PBEsol on HSE06 geometries run on monoclinic HfO2 [P21/c], Nb on Hf's site next to interstitial O, charge 0, spin 1/2, about C1 symmetry, nucleus: Nb with 7 O at 1.93 to 2.33 Å, part of the defect, 3.66 Å from the atom with the most spin (remark: this charge is never the stable one) finished: Voronoi spin population of the atom = 0.000 electrons
r²SCAN on HSE06 geometries run on 4H-SiC, C-on-Si antisite complexed with substitutional Mg on the Si site (CSi–MgSi), 4H polytype, charge -1, spin 1/2, on the quasi-cubic site of Si and the quasi-cubic site of Si, about C1 symmetry, nucleus: Si with 4 C at 1.87 to 1.92 Å, 4.29 Å from the atom with the most spin finished: Voronoi spin population of the atom = 0.013 electrons